Crystal & Space group & Method & Result \\
\hline
rhombohedral Na$_4$CrRh$_3$S$_8$ & R-3m & DFT (r2SCAN) & principal component of the electric field gradient at the chromium site 1.70 ×10²¹ V/m²; Cr-site field-gradient asymmetry parameter 0.00; size of the Cr NMR quadrupolar coupling C$_Q$ 6.17 MHz; highest Cr NQR frequency 3.08 MHz; principal component of the electric field gradient at the rhodium site 2.28 ×10²¹ V/m²; Rh-site field-gradient asymmetry parameter 0.79 \\
monoclinic Y$_4$N$_2$Te$_2$S & C2/m & DFT (r2SCAN) & modulus of rigidity (G) 36.2 GPa; elastic modulus 92.1 GPa; Poisson's coefficient ν 0.27; mass density 5.10 g/cm³; bulk modulus under hydrostatic loading 64.7 GPa; universal anisotropy 1.4 \\
ScPt9Sb2 & P4/mmm & DFT (r2SCAN) & average Bader volume of Sc 9.2 Å³; average Bader volume of Pt 17.4 Å³; average Bader volume of Sb 15.1 Å³ \\
rhombohedral YSc(BO$_3$)$_2$ & R-3 & DFT (r2SCAN) & K/G 2.29; P-wave velocity V$_P$ 8.16 km/s; v$_t$ 4.28 km/s; v$_m$ 4.79 km/s; Debye temperature 643 K; minimum lattice thermal conductivity κ$_{min}$ 1.9 W/(m·K) \\